First-principles data

compound	case	method	remark	lowest single-jump barrier, M–H → M′–H, charge +1 [eV]	lowest activation energy for one-step transfer of H from metal to oxygen forming OH, charge +1 [eV]
an O vacancy holding one H in amorphous InGaZnO4 (cooled at 3 K/ps)	mean over sites	HSE06 (relaxed in HSE06)	a learned potential made the glass; not checked against measurements; in r2SCAN it would probably ionise first at some sites	1.73	1.35